Calculations on a slab model of the (100) surface of Ti2WB2 (approximately 9 Å thick, indexed in the ordered unit cell, with Zr on the outermost Ti sites) with PBEsol yield a N(E) within ~0.2 eV of E_F of 0.626 states/eV per atom. With MACE-MPA-0 (machine-learned potential), we obtain for a EuPdP(11-20) slab (P63/mmc) (6.2-Å-thick slab) a surface formation energy of 1.09 J/m². With r2SCAN, we obtain for the (010) surface of Na5InO4 (Pmmn) (11.4 Å film) a surface formation energy of 0.80 J/m². Calculations on CsRbH2Cl4 (I422) with PBEsol yield an average electron effective mass of 0.42 m_e. Calculations on a Fe-for-Bi substitution in La2BiO2 (I4/mmm) (x_Fe = 20%) with PBEsol yield a total spin magnetic moment of the cell of 2.852 μ_B and a maximum spin magnetic moment on a single atom of 3.255 μ_B. Calculations on a neutral Pt vacancy in La3Pt2NiIn3 (P31m) (27-atom cell, from the pure elements) with HSE06 (remark: doubtful: it includes the strain energy of another functional's geometry) yield an E_form of 2.50 eV. Calculations on a neutral Sc antisite on the Al site in Mg4Sc5Al (P4/mmm) (40-atom host supercell) with r2SCAN+rVV10 yield a N(E) within ~0.4 eV of E_F of 0.982 states/eV per atom. Calculations on a Ca-for-Ti substitution in ramsdellite-type titania (x_Ca = 6.25%) with PBEsol (remark: doubtful: the moment doesn't fit the electron count, so bands are partly filled on this k-mesh) yield a total spin magnetic moment of the cell of 1.101 μ_B and a maximum spin magnetic moment on a single atom of 0.083 μ_B. Calculations on a neutral H interstitial in K2RuBr6 (C2/m) (36-atom cell, from the pure elements) with r2SCAN+rVV10 (remark: doubtful: it includes the strain energy of another functional's geometry) yield an E_form of 0.23 eV. With PBEsol, we obtain for a C-for-N substitution (site 2 of 3) in Ca2MoN3 (P-1) (1-in-18 replacement) a ΔE_sub of 2.41 eV. With PBEsol+DMFT, we obtain for Mn2CrCGe (I4/mcm) a highest long-lived on-site d-electron moment in the paramagnetic (PM) phase of 1.075 μ_B, a largest instantaneous d-shell magnetic moment of 2.173 μ_B and a m*/m_band of 2.449. With HSE06, we obtain for a neutral Ba vacancy in Ba2CN2Br2 (C2/m) (28-atom cell, from the pure elements) (remark: doubtful: it includes the strain energy of another functional's geometry) an E_form of 8.24 eV. With LDA, we obtain for a Mg3ZnAl3Ge2(10-10) slab (P-62m) (11.7-Å-thick slab) (remark: doubtful: it includes the strain energy of another functional's geometry) a surface formation energy of 0.96 J/m². With HSE06, we obtain for a neutral Zn vacancy (site 3 of 3) in Cd5Zn3SSe7 (R3m) (supercell size: 48 atoms, reference: pure elements) (remark: doubtful: it includes the strain energy of another functional's geometry) an E_form of 4.64 eV. Experimentally, BN (F-43m) has a refractive index of 2.1 (zincblende, 300 K). With HSE06+BSE, we obtain for boron nitride (BN) (F-43m) a RI at 589 nm (incl. excitons) of 2.145. Calculations on a (001) film of MoCo2 (about 8 Å thick ({0001} on the underlying hexagonal axes)) with vdW-DF2 yield a workfunction of 5.13 eV. With WC, we obtain for a Te-for-I substitution (6-fold site) in AgHgSI (Pmma) (1-in-8 replacement) a total spin magnetic moment of the cell of 1 μ_B and a maximum spin magnetic moment on a single atom of 0.502 μ_B. Calculations on a VMn2Zn(110) slab (P4/mmm) (6.2-Å-thick slab) with r2SCAN (remark: doubtful) yield a workfunction of 4.60 eV. With MACE-MPA-0 (machine-learned potential), we obtain for a LuNi(010) slab (Pnma) (4.0-Å-thick slab) a surface formation energy of 1.16 J/m². Calculations on a Ti8In(001) slab (I4/mmm) (5.9-Å-thick slab) with vdW-DF-C09 (remark: doubtful: it includes the strain energy of another functional's geometry) yield a surface formation energy of 2.13 J/m². With PBEsol, we obtain for Au substituting for V in C15 TaV2 (Fd-3m) (1 in 16) a N(E) within ~0.4 eV of E_F of 0.775 states/eV per atom. With MACE-MPA-0 (machine-learned potential), we obtain for Au4InSn2 (Pbam) (remark: doubtful: it relaxed to a cell whose proportions differ from the given one's by over 8%) a formation enthalpy of -0.12 eV atom⁻¹. Calculations on a Mo2AsS2(010) slab (P21/m) (7.9-Å-thick slab) with r2SCAN+rVV10 yield a N(E) within ~0.2 eV of E_F of 0.335 states/eV per atom. With HSE06, we obtain for CsKZn2Sb2 (C2/m) a calculated band gap E_g of 1.20 eV. Calculations on MgHg2Se3 (Imm2) with r2SCAN+SOC yield a direction-averaged hole mass m_h (harmonic mean) of 0.139 m_e. With r2SCAN, we obtain for a neutral P vacancy in In2PAs (P3m1) (36-atom host supercell) (remark: doubtful) a total spin magnetic moment of the cell of 0.239 μ_B and a maximum spin magnetic moment on a single atom of 0.022 μ_B. Calculations on Mg2AgAuIn2Te6 (P1) with r2SCAN yield an average volume per atom of 33.7 Å^3/atom. Calculations on Ti2RuFe2IrZnGa (I212121) with LDA yield a N(E) within ~0.4 eV of E_F of 0.877 states/eV per atom, a spin polarisation near the Fermi level of -49.92 % and a maximum spin magnetic moment on a single atom of 1.046 μ_B. Calculations on a SrAu2ZnGa(100) slab (I-4m2) (12.9-Å-thick slab) with PET-OMat-S (machine-learned potential) yield a surface formation energy of 0.69 J/m². With PET-OMat-S+D3(BJ) (machine-learned potential), we obtain for Cd4ZnSe2Te3 (R3m) an isotropic shear modulus μ (Hill approximation) of 14.39 GPa, a VRH-averaged elastic modulus E of 38.94 GPa, an elastic modulus C11 of 66.79 GPa, an elastic modulus C12 of 33.26 GPa, an elastic modulus C13 of 30.31 GPa and an elastic modulus C33 of 75.89 GPa. With PBEsol, we obtain for a slab model of the (010) surface of Cs4RuO4 (approximately 13 Å thick, indexed in the ordered unit cell, with S on the outermost O sites) (remark: doubtful: the cells may differ in a second way, such as a distortion that only some of them made, so their differences needn't come from the stated change) a maximum spin magnetic moment on a single atom of 1.179 μ_B. With r2SCAN, we obtain for a Cu-for-Zn substitution (site 1 of 2) in CdHgZnSe3 (P3m1) (1-in-6 replacement) a total spin magnetic moment of the cell of 0.990 μ_B and a maximum spin magnetic moment on a single atom of 0.279 μ_B.